Calculated properties

At the HSE06 level, a Ga-on-Si substitution (Ga(Si)) in Ba2SiS4 (P2_1/m) (site fraction 1/4) (remark: doubtful: a hybrid seldom loses a moment, so this one has probably kept a false state from its start) shows a computed largest eigenvalue gap in the neighborhood of the Fermi level of 3.578 eV, a computed energy gap between occupied and unoccupied states of 0.000 eV, a total magnetic moment per cell of 0.000 Bohr magnetons and a maximum local spin moment of 0.000 Bohr magnetons.
At the PBEsol level, a (110)-oriented Y4IrAg3 surface (P4/mmm) (thickness t = 7.4 Å) shows a vacuum work function of 3.36 eV.